* the reaction cyclo[CCHCHCH(O)CHCH]* → cyclo[CCCHCH(O)CHCH]* + H* on Ru(10-15): r2SCAN+rVV10//rev-vdW-DF2 (remark: the same calculation in rev-vdW-DF2 missed its lab check) forward activation barrier from the adsorbed reactant 0.74 eV